DFT results

We ran AM05 on Br substituting for O (3-fold site) in β-B2O3 (space group Cmc21) (1 in 18) and found that its cell spin magnetic moment is 1 μ_B and its largest atomic spin magnetic moment is 0.243 μ_B.
When Al substituting for Cu in CuBC4N4 (space group P-43m) (1 in 4) is calculated with DFT (LDA), the cell spin magnetic moment is 2 μ_B and the largest atomic spin magnetic moment is 0.238 μ_B.